Simulation summary

Crystal  Space group  Case  Theory  Remark  a$_{iso}$(²⁷Al) [MHz]  Axial part b of the aluminum-27 hyperfine interaction (A∥ = A$_{iso}$ + 2b) [MHz]
wurtzite aluminum nitride  P6$_3$mc, hexagonal  sulfur–silicon defect pair ($\mathrm{S_{N}}$–$\mathrm{Si_{Al}}$), charge +1, spin 1/2, about Cs symmetry, nucleus: Al with 4 N at 1.89 to 1.93 Å, 3.28 Å from the atom with the most spin  HSE06 hybrid DFT  the isotropic part lacks core polarization  54.4  2.60
sapphire (alumina)  -  carbon–hafnium defect pair ($\mathrm{C_{Al}}$–$\mathrm{Hf_{Al}}$), charge +1, spin 1/2, about C3 symmetry, nucleus: Al with 6 O at 1.84 to 1.96 Å, 2.95 Å from the atom with the most spin, mean of 3 alike  DD-PBE0 on HSE06 geometries  this charge is never the stable one; the isotropic part lacks core polarization  5.24  0.94